Simulation summary

We ran r2SCAN ΔSCF on r2SCAN+rVV10 geometries on a surface Rh atom (bonded to 9 Rh, and to Cl of the adsorbate; level with the adsorbate-free surface's top heavy atom; one of 4 alike) beside the adsorbed product of the step WCl5 → WCl4* + Cl* on bare Rh(111) (coverage 1.01 per nm²) (remark: its lab check passed, but had no case like this; the product may have lower forms) and found that its BE(Rh 3d5/2) relative to the Fermi edge with single-line experimental calibration is 306.89 eV, its Rh 3d5/2 binding energy shift relative to the substrate peak is -0.33 eV, its Rh 3d5/2 initial-state shift vs. the substrate line is -0.40 eV and its ΔBE_final(Rh 3d5/2) vs. substrate peak is 0.07 eV.